Computed values

Compound & Method & Result \\
\hline
protonolysis reaction WCl5F(g) + HF(g) → WCl4F2(g) + HCl(g) & ωB97X-D3(BJ) & W-Cl distance (reacting bond in the first reactant) 2.26 Å; W-Cl Mayer bond order (reacting bond in the first reactant) 1.24; Hirshfeld charge on the W in the first reactant 0.63 e; H-F distance (reacting bond in the second reactant) 0.93 Å; H-F Mayer bond order (reacting bond in the second reactant) 0.97 \\
the gas-phase ligand exchange WOCl4 + Ga(CH3)3 → WO(CH3)Cl3 + Ga(CH3)2Cl & ωB97X-D3(BJ) & W-Cl distance (reacting bond in the first reactant) 2.28 Å; W-Cl Mayer bond order (reacting bond in the first reactant) 1.10; Hirshfeld charge on the W in the first reactant 0.69 e; Ga-C distance (reacting bond in the second reactant) 1.97 Å; Ga-C Mayer bond order (reacting bond in the second reactant) 1.03; Hirshfeld charge on the Ga in the second reactant 0.52 e \\